Bis(acetylacetonato)dioxomolybdenum adsorbed on a full inhibitor layer of acetic acid (bound by AcOH → C2H3O2* + ½ H2; 7.4 per nm²), less one molecule per cell, on bare W(110) (1.48 nm² cell) was studied in r2SCAN+rVV10, where its shortest distance from the molecule's O to an inhibitor's H equals 2.04 Å, its z(Mo, precursor) − z(top heavy atom, undisturbed layer) equals 2.7 Å and its adsorbate net charge from Bader analysis equals -0.37 e.